1. amorphous SiO$_{2}$ sandwiched between TiN(001) electrodes with 1.7 additional O atoms/nm², O atom (bonded to 2 Si at 1.62 to 1.65 Å with an angle of 127°; 2.8 Å from the defect's centre; 4.3 Å into the amorphous SiO2 from the electrode's outer plane) at N on O's site (1.9 Å into the amorphous SiO2 from the electrode's outer plane) in a stack: LAK ΔSCF on r2SCAN geometries (remark: atoms' shifts narrowly missed their lab check; one small model of the interface; the shift's zero is unsure by a few tenths of an eV) core-level O 1s binding-energy shift (relative to the mean line 3 to 5.5 Å from the metal in the amorphous SiO2 without the defect) -0.28 eV